* clean (-111) face of m-HfO2, reaction InMe3 → InMe2* + Me* (dissociative adsorption), A_cell = 1.31 nm²: r²SCAN+rVV10 zero-point correction to the adsorption energy before reaction 0.01 eV, zero-point correction to the reaction energy (from the separated reactants to the product) 0.00 eV
* bare Si(100), with buckled dimers (p(2×2)), reaction GaEt3 → GaEt2* + Et* (dissociative adsorption), 1.18 nm² cell: r²SCAN+rVV10 zero-point correction to the adsorption energy before reaction 0.00 eV, zero-point correction to the reaction energy (from the separated reactants to the product) 0.07 eV
* hydroxylated α-cristobalite SiO2(101) with 4.9 single silanols per nm², reaction O-AlMeCl* + O3 → O-AlCl(CH2-OOOH)* (oxidant's insertion; following O-H* + AlMe2Cl → O-AlMeCl* + CH4; the grafted Al is bonded to one O and one OH of the surface), in-plane supercell area 1.63 nm²: r²SCAN+rVV10 zero-point correction to the adsorption energy before reaction 0.04 eV, zero-point correction to the reaction energy (from the separated reactants to the product) 0.16 eV
* α-AlF3(01-12) at its fivefold site, ligand transfer F* + TiCl4 → Cl* + TiFCl3, which hands Cl to a top Al atom (originally bonded to 5 F; already with 1 Cl in place of as many F), 1.92 nm² cell: r²SCAN+rVV10 zero-point correction to the adsorption energy before reaction 0.04 eV